Simulation summary

r2SCAN on HSE06 geometries gives the W_Hf–F_O center in ZrHfO4 [Pc] (polar orthorhombic phase, Hf and Zr in alternate (001) planes, charge 0, spin 3/2, on the O site with 2 Hf and 1 Zr at a mean 2.11 Å, about C1 symmetry, nucleus: Zr with 7 O at 2.04 to 2.29 Å, 3.42 Å from the atom with the most spin) (remark: hardly checked against measurements for such a metal; the isotropic part lacks core polarization; in a test radical the isotropic part was over 25% off the all-electron value) a b(⁹¹Zr) (axial hf coupling, A∥ = a + 2b) of -0.27 MHz. r2SCAN on HSE06 geometries gives the Y_Zr–Cl_O center in m-ZrO2 (charge -1, spin 1/2, on the O site with 3 Zr at a mean 2.09 Å, about C1 symmetry, nucleus: Zr with 7 O at 2.00 to 2.34 Å, 3.29 Å from the atom with the most spin) (remark: hardly checked against measurements for such a metal; the orbital term is left out, and may be large; the isotropic part lacks core polarization; in a test radical the isotropic part was over 25% off the all-electron value) a b(⁹¹Zr) (axial hf coupling, A∥ = a + 2b) of -0.49 MHz.